DFT results

With BEEF-vdW on rev-vdW-DF2 geometries, we obtain for an ordered monolayer of the thiol C10H5F17S (R-SH → RS* + ½ H2, R = 1H,1H,2H,2H-perfluorodecyl) on clean gold (111) surface (grafting density 3.43 molecules/nm², 1 per simulation cell) (remark: not checked against measurements; without the metal adatoms that real thiolates bind; without the herringbone reconstruction) a monolayer formation energy per molecule from the uncoated substrate and the vapor (negative values favorable) of -0.99 eV.